DFT results

DFT (r2SCAN) gives Na₄AlGa₃O₈ [No. 1] a mean electron effective mass of 0.39 m_e.
DFT (r2SCAN) predicts that MgNbNi₂ [No. 225] has a volume of 13.9 Å³/atom.
DFT-PBEsol gives Ba₂FePbC₆ [No. 123] a volume of 15.8 Å³/atom.
revTPSS gives ordered Sn₀.₆₂₅Si₀.₃₇₅ [No. 115] (+3.38% shear strain between [110] and [001]) a density of states within about 0.2 eV of the Fermi level of 0.127 states/eV per atom.
DFT-PBEsol gives Zr₃Sc₃Rh₄In₆ [No. 38] a density of states within about 0.4 eV of the Fermi level of 0.589 states/eV per atom.
DFT (r2SCAN) gives hafnium nitride (HfN) [No. 189] (+3% biaxial strain in the (0001) plane, other dimensions held) (remark: doubtful: the average over energy may be far from the value at the Fermi level itself, and can even change the other way) a density of states within about 0.2 eV of the Fermi level of 0.618 states/eV per atom.
DFT-PBEsol predicts that ScTi₂Cr₃ [No. 123] (+3.6% biaxial strain in the (001) plane) (remark: doubtful) has a volume of 15.7 Å³/atom.
HSE06+D3 predicts that C12Cl8N4S2 [C2/m] (at 3 GPa) has a volume of 14.9 Å³/atom.
r²SCAN+rVV10 predicts that Mo₃Rh₄Ir [No. 35] has a volume of 14.3 Å³/atom.
HSE03 gives mercury sulfide (HgS) [No. 119] (remark: doubtful: the gap is so narrow that the bands may be inverted) a hole mass (harmonic mean over directions) of 0.066 m_e.
rSCAN predicts that Ru₁₂Al₂In [No. 87] has a theoretical band gap of 0.00 eV.
DFT-PBEsol gives CrCo₄Ga₃ [No. 123] (at 12 GPa) a net magnetic moment of 0.42 μB/atom. As measured, CoCr0.25Ga0.75 (alloy) at ambient pressure has a saturation moment per atom of 0.35 μB (0 K, quenched, bulk magnetic measurements).
DFT (r2SCAN) gives Mg₆MnAs₂ [No. 143] a net magnetic moment of 0.42 μB/atom.
DFT (r2SCAN) gives YAg₂Si₂ [No. 139] an elastic constant C33 of 181.0 GPa, an elastic constant C44 of 70.10 GPa, a Poisson's ratio (Hill average) of 0.273, a longitudinal speed of sound in a polycrystal of 5.283 km/s, a transverse speed of sound in a polycrystal of 2.951 km/s and an elastic Debye temperature of 370.7 K.
DFT-PBEsol predicts that Rb₃AgNa₂Li₂Te₄ [No. 42] has a hole mass (harmonic mean over directions) of 0.582 m_e.
DFT (r2SCAN) gives AgPb2GaS4 [Pmn21] a density of 5.454 g/cm³, a mean distance to the nearest neighbour of 2.422 Å, a lattice constant a of 8.095 Å, a lattice constant b of 8.683 Å, a lattice constant c of 6.240 Å and a mean distance from the Pb site to its 4 nearest neighbours of 2.908 Å.
DFT-PBEsol gives Sr₈Ir₄Fe₃Co [No. 160] a density of states within about 0.4 eV of the Fermi level of 0.866 states/eV per atom, a spin polarisation near the Fermi level of -36.04 % and a largest spin moment on one atom of 2.220 μB.
DFT-PBEsol gives hafnium germanate (HfGeO₄) [No. 119] a lowest optical phonon at the zone centre (negative if imaginary) of 139.8 cm⁻¹, a mean electronic relative permittivity of 4.279, a long-wavelength refractive index (mean over directions) of 2.068 and a birefringence (extraordinary less ordinary index) of 0.012.
SCAN predicts that ordered Mg₀.₅Zn₀.₅S [No. 115] (+1.5% biaxial strain in the (001) plane) has a theoretical band gap of 3.10 eV.
HSE06+BSE predicts that CH₈N₄O₄Se [No. 2] has a binding energy of the lowest direct exciton of 2.442 eV, an energy of the lowest bright exciton of 5.112 eV and a refractive index at 589 nm with excitons of 1.696.
DFT (r2SCAN) gives BaCaMn₄Sb₄ [No. 6] (remark: doubtful: it relaxed to a cell whose proportions differ from the given one's by over 8%) a net magnetic moment of 1.69 μB/atom.
BEEF-vdW gives Rh5TlAl4 [P4/mmm] a density of states within about 0.2 eV of the Fermi level of 0.270 states/eV per atom.
DFT (r2SCAN) predicts that LaSiO [R-3m] has a volume of 20.2 Å³/atom.
DFT-PBEsol gives KAc2OsSe6 [Fm-3m] a density of states within about 0.2 eV of the Fermi level of 0.999 states/eV per atom, a spin polarisation near the Fermi level of 4.63 % and a largest spin moment on one atom of 0.361 μB.